First-principles data

We ran PBEsol-1/2 on Na2AuBi [Cmcm] and found that its difference between the minimum direct gap and the fundamental gap in PBEsol-1/2 is 0.06 eV.